Simulation summary

CuAuSi (copper gold silicide) (Fmmm) / r²SCAN / Cu–Cu nearest-neighbor distance: 2.34 angstrom / nearest-neighbour bond length d(Cu–Si): 2.44 angstrom / nearest-neighbour bond length d(Au–Si): 2.48 angstrom